At the AM05 level, BaMg3La2 [P4/mmm] (-4.5% uniaxial strain along [110]) (remark: without LO-TO splitting) shows a highest zone-center phonon frequency of 220 cm⁻¹.
According to LDA, SrNiSeO6 [P312] (at 6 GPa) (remark: without LO-TO splitting) has a highest zone-center phonon frequency of 745 cm⁻¹.